DFT results

Calculations on BiZn₅Ba₄ in C2/m, No. 12 with optB88-vdW (remark: doubtful: the cell and its end members may not have kept one structure) yield an E_mix (ref. Ba₂Zn₃ and Ba₂Bi₃, both Immm) of 6.180 meV atom⁻¹.